Computed values

compound	case	method	remark	result
hydroxylated monoclinic ZrO2(-111), with 4.5 bridging OH per nm²	reaction Ru(tmm)(CO)3 → Ru(tmm)(CO)2* + CO (Ru(tmm)(CO)3 = tricarbonyl(trimethylenemethane)ruthenium) at a full inhibitor layer of butanethiol (bound by BuSH + OH* → C4H9S* + H2O; 3.0 per nm²), less one molecule per cell,, 1.33 nm² cell, gas at 10 Pa	transition-state theory on optB88-vdW//r2SCAN+rVV10	not checked against measurements; from a constrained structure, not a true saddle; other bonds change too; the constraint may raise the top; with estimated vibrations	log10 of the site-normalized net reaction rate in s⁻¹ at 150 °C, with competing channels neglected -12.2; log10 of the site-normalized net reaction rate in s⁻¹ at 250 °C, with competing channels neglected -10.0; log10 of the site-normalized net reaction rate in s⁻¹ at 350 °C, with competing channels neglected -8.5
bare W(110)	reaction Ru(tmm)(CO)3 → Ru(tmm)(CO)2* + CO* (Ru(tmm)(CO)3 = tricarbonyl(trimethylenemethane)ruthenium) at a full inhibitor layer of butanal (bound by butanal → C4H7O* + ½ H2; 4.0 per nm²), 1.48 nm² cell, gas at 10 Pa	transition-state theory on r2SCAN+rVV10	not checked against measurements; the inhibitors move aside, over an unknown barrier; the product can fall back, so it assumes a further step that takes 1 s; with estimated vibrations	log10 of the site-normalized net reaction rate in s⁻¹ at 150 °C, with competing channels neglected -11.6; log10 of the site-normalized net reaction rate in s⁻¹ at 250 °C, with competing channels neglected -12.6; log10 of the site-normalized net reaction rate in s⁻¹ at 350 °C, with competing channels neglected -13.3
amorphous Al2O3 with 7.2 OH per nm²	reaction [C6H6N]* + WF6 → F* + [C6H6N]WF5 at a full inhibitor layer of aniline (bound by aniline + OH* → C6H6N* + H2O; 4.5 per nm²), less one molecule per cell,, 1.11 nm² cell, gas at 10 Pa	transition-state theory on optB88-vdW//r2SCAN+rVV10	not checked against measurements; from a constrained structure, not a true saddle; one patch of a glass that a learned potential made; the slab has a lower form; with estimated vibrations	log10 of the site-normalized net reaction rate in s⁻¹ at 250 °C, with competing channels neglected -6.9; log10 of the site-normalized net reaction rate in s⁻¹ at 400 °C, with competing channels neglected -5.5; log10 of the site-normalized net reaction rate in s⁻¹ at 550 °C, with competing channels neglected -4.6
dried amorphous SiO2 surface exposing strained Si sites (free OH density 1.4 nm⁻²)	reaction BuSH → SBu* + H* (by S-H scission, opening one of the surface's Si-O bonds; BuSH = butanethiol), cell footprint 1.45 nm², gas pressure set to 10 Pa	transition-state theory on r2SCAN+rVV10	this method missed its lab check on sticking probabilities; one patch of a glass that a learned potential made; the product can fall back, so it assumes a further step that takes 1 s; the slab has a lower form	log10 of the site-normalized net reaction rate in s⁻¹ at 150 °C, with competing channels neglected 4.4; log10 of the site-normalized net reaction rate in s⁻¹ at 250 °C, with competing channels neglected 3.8; log10 of the site-normalized net reaction rate in s⁻¹ at 350 °C, with competing channels neglected 1.0; log10 of the site-normalized net reaction rate in s⁻¹ at 450 °C, with competing channels neglected -1.0
clean ruthenium (0001) surface	reaction Ru(acac)2(CO)2 → Ru(acac)2(CO)* + CO* (Ru(acac)2(CO)2 = bis(acetylacetonato)dicarbonylruthenium), cell footprint 1.57 nm², gas pressure set to 10 Pa	transition-state theory on r2SCAN+rVV10	this method missed its lab check on sticking probabilities; the adsorbed molecule has a nearly broken bond; the product can fall back, so it assumes a further step that takes 1 s	log10 of the site-normalized net reaction rate in s⁻¹ at 150 °C, with competing channels neglected 0.8; log10 of the site-normalized net reaction rate in s⁻¹ at 250 °C, with competing channels neglected 0.9; log10 of the site-normalized net reaction rate in s⁻¹ at 350 °C, with competing channels neglected 1.0; log10 of the site-normalized net reaction rate in s⁻¹ at 450 °C, with competing channels neglected 1.0
a-Si3N4 with 4.3 NH2/nm² and 4.3 NH/nm²	reaction N-H* + Ru(tmm)(CO)3 → N-Ru(CO)3(tmm·H)* (Ru(tmm)(CO)3 = tricarbonyl(trimethylenemethane)ruthenium) at a full inhibitor layer of acetylacetone (enol) (bound by Hacac + NH2* → C5H7O2* + NH3; 3.4 per nm²), cell footprint 1.16 nm², gas pressure set to 10 Pa	transition-state theory on optB88-vdW//r2SCAN+rVV10	not checked against measurements; from a constrained structure, not a true saddle; its edge-sharing tetrahedra may be unusually reactive; one patch of a glass that a learned potential made; the final products' energy is unknown; the slab has a lower form; with estimated vibrations	log10 of the site-normalized net reaction rate in s⁻¹ at 150 °C, with competing channels neglected -41.1; log10 of the site-normalized net reaction rate in s⁻¹ at 250 °C, with competing channels neglected -33.4; log10 of the site-normalized net reaction rate in s⁻¹ at 350 °C, with competing channels neglected -28.1
amorphous TiO2 with 4.1 OH/nm²	reaction [C4H12NSi]* + Ru(tmm)(CO)3 → [C4H12NSi]Ru(tmm)(CO)2* + CO (Ru(tmm)(CO)3 = tricarbonyl(trimethylenemethane)ruthenium) at a full inhibitor layer of bis(dimethylamino)dimethylsilane (bound by SiMe2(NMe2)2 + H* → SiC4H12N* + C2H7N; 2.0 per nm²), less one molecule per cell,, cell footprint 1.46 nm², gas pressure set to 10 Pa	transition-state theory on optB88-vdW//r2SCAN+rVV10	not checked against measurements; an unconfirmed saddle; one patch of a glass that a learned potential made; with estimated vibrations	log10 of the site-normalized net reaction rate in s⁻¹ at 150 °C, with competing channels neglected -16.1; log10 of the site-normalized net reaction rate in s⁻¹ at 250 °C, with competing channels neglected -13.2; log10 of the site-normalized net reaction rate in s⁻¹ at 350 °C, with competing channels neglected -11.2
clean molybdenum (110) surface	reaction Mo(NMe2)4 → C8H23MoN4* + H* (by C-H scission; Mo(NMe2)4 = tetrakis(dimethylamido)molybdenum) at a full inhibitor layer of butanethiol (bound by BuSH → C4H9S* + ½ H2; 5.9 per nm²), cell footprint 1.54 nm², gas pressure set to 10 Pa	transition-state theory on optB88-vdW//r2SCAN+rVV10	not checked against measurements; a structure isn't fully relaxed; from a constrained structure, not a true saddle; its electronic state is in doubt; the final products' energy is unknown; the inhibitors move aside, over an unknown barrier; with estimated vibrations	log10 of the site-normalized net reaction rate in s⁻¹ at 150 °C, with competing channels neglected -82.5; log10 of the site-normalized net reaction rate in s⁻¹ at 250 °C, with competing channels neglected -67.8; log10 of the site-normalized net reaction rate in s⁻¹ at 350 °C, with competing channels neglected -57.7